{"formula": "PtCu5", "sg": "C2/m", "xc": "DFT (PBEsol)", "atomic volume [A^3/atom]": 12.0}
{"formula": "orthorhombic MnCoPdNi(110) surface", "sg": "Pmm2, orthorhombic", "case": "6.3-Å-thick slab", "xc": "BLYP", "remark": "doubtful: it includes the strain energy of another functional's geometry", "surface energy [J/m^2]": 1.26}
{"formula": "trigonal ZrSn2S4Se2", "sg": "P3m1, trigonal", "case": "niobium-on-zirconium substitution, substituted fraction x = 1/4", "xc": "PBE+D3(BJ)", "remark": "doubtful: the moment doesn't fit the electron count, so bands are partly filled on this k-mesh", "net spin magnetisation per cell [Bohr magnetons]": 0.789, "maximum atom-resolved spin moment [Bohr magnetons]": 0.371}
{"formula": "orthorhombic ordered Mg0.25Cd0.75O", "sg": "Amm2, orthorhombic", "case": "silver-on-magnesium substitution, substituted fraction x = 1/4", "xc": "DFT (LDA)", "theoretical energy of the lowest unoccupied state relative to the highest occupied state [eV]": 0.042}
{"formula": "WC-type NbN", "sg": "P-6m2", "case": "(11-20) surface, 13.3 Å film", "xc": "DFT (PBE)", "surface energy [J/m^2]": 2.85}
{"formula": "monoclinic TiNbMoSi6", "sg": "P2, monoclinic", "case": "neutral niobium-on-titanium antisite, 36 atoms/cell", "xc": "DFT (r2SCAN)", "electronic DOS in a window of about ±0.4 eV centered on the Fermi energy [states/eV per atom]": 0.305}
{"formula": "tetragonal SnSi2Ge3", "sg": "I-4m2, tetragonal", "xc": "DFT (PBEsol)", "softest optical mode frequency at q = 0 (negative if unstable) [cm⁻¹]": 59.10}
{"formula": "2H-WTe2", "sg": "P63/mmc", "case": "sheet, 2 layers", "xc": "r²SCAN+rVV10", "average nearest-neighbor distance ⟨dNN⟩ [Å]": 2.722, "out-of-plane distance between the outermost atoms [Å]": 10.71, "mean interlayer d-spacing [Å]": 7.115}
{"formula": "monoclinic ordered Mg0.5Hg0.5I2", "sg": "P21/m, monoclinic", "xc": "PBE+D3(BJ)", "conduction-band effective mass [m_0]": 0.31}
{"formula": "In3NAsSb", "sg": "P3m1", "xc": "SevenNet-0 (machine-learned potential)", "Hill-averaged shear modulus GH [GPa]": 10.01, "VRH Young's modulus [GPa]": 28.17, "single-crystal elastic constant C11 [GPa]": 61.87, "single-crystal elastic constant C12 [GPa]": 46.77, "single-crystal elastic constant C13 [GPa]": 38.19, "single-crystal elastic constant C33 [GPa]": 90.63}
{"formula": "ordered AlSe0.5S0.5", "case": "iodine-on-selenium substitution in a sheet, substituted fraction x = 1/9", "xc": "DFT (LDA)", "remark": "doubtful: the moment doesn't fit the electron count, so bands are partly filled on this k-mesh", "theoretical largest gap near EF [eV]": 1.863, "theoretical energy of the lowest unoccupied state relative to the highest occupied state [eV]": 0.000}
{"formula": "monoclinic Hf7TaC5", "sg": "Cm, monoclinic", "xc": "DFT (r2SCAN)", "remark": "doubtful: it includes the strain energy of another functional's geometry", "enthalpy of formation [eV atom⁻¹]": -0.89}
{"formula": "rhombohedral ZnGeN2(11-20) surface", "sg": "R3m, rhombohedral", "case": "8.1-Å-thick slab", "xc": "vdW-DF2", "E_vac − E_CBM [eV]": 5.42}
{"formula": "tetragonal CuO", "sg": "P42/mmc, tetragonal", "case": "nitrogen-on-oxygen substitution, substituted fraction x = 1/16", "xc": "SCAN", "electronic DOS in a window of about ±0.4 eV centered on the Fermi energy [states/eV per atom]": 0.527}
{"formula": "PtAu", "sg": "P4/mmm", "xc": "r²SCAN+D3(BJ)", "atomic volume [A^3/atom]": 16.1}
{"formula": "Ga2Al3", "sg": "C2/m", "case": "Sn substituting for Ga, 1 in 16", "xc": "PBE+D3", "electronic DOS in a window of about ±0.4 eV centered on the Fermi energy [states/eV per atom]": 0.381}
{"formula": "orthorhombic NiGaS2Br2", "sg": "Pmm2, orthorhombic", "case": "neutral sulfur vacancy defect (site 2 of 2), 24 atoms/cell", "xc": "HSE03", "net spin magnetisation per cell [Bohr magnetons]": 4, "maximum atom-resolved spin moment [Bohr magnetons]": 1.450}
{"formula": "hexagonal Mg5In(10-10) surface", "sg": "P-62m, hexagonal", "case": "4.8-Å-thick slab", "xc": "DFT (PBE)", "WF [eV]": 3.57}
{"formula": "hexagonal NaBa6Sc", "sg": "P-6m2, hexagonal", "case": "neutral sodium-on-barium antisite (site 1 of 2), 24 atoms/cell", "xc": "DFT (PBE)", "mean outward relaxation of the nearest neighbours around the defect [Å]": -0.044, "max. displacement of host atoms [Å]": 0.243}
{"formula": "orthorhombic Pb2SnSe2Te(010) surface", "sg": "Imm2, orthorhombic", "case": "9.3-Å-thick slab", "xc": "DFT (PBEsol)", "average nearest-neighbor distance ⟨dNN⟩ [Å]": 2.937, "extent of the slab's atomic coordinates along the surface normal [Å]": 6.362, "minimum atomic pair distance r_min [Å]": 2.863}
{"formula": "beta-Mg3As2", "sg": "P-3m1", "case": "Si substituting for As, 1 in 12", "xc": "DFT (PBEsol)", "lattice parameter a [Å]": 4.277, "unit-cell edge length c [Å]": 6.636, "average nearest-neighbor distance at the 7-coordinate dopant site [Å]": 2.717, "relative change in volume per atom [%]": 0.063}
{"formula": "rutile HfO2", "case": "neutral hafnium vacancy defect, 24 atoms/cell", "xc": "DFT (PBEsol)", "mean outward relaxation of the nearest neighbours around the defect [Å]": 0.166, "max. displacement of host atoms [Å]": 0.183}
{"formula": "Hf3SeS5", "sg": "P31m", "xc": "DFT (LDA)", "hole effective mass mh* harmonically averaged over directions [m_0]": 0.548}
{"formula": "SiC", "sg": "Cm", "xc": "DFT (LDA)", "remark": "doubtful", "electronic DOS in a window of about ±0.4 eV centered on the Fermi energy [states/eV per atom]": 0.125}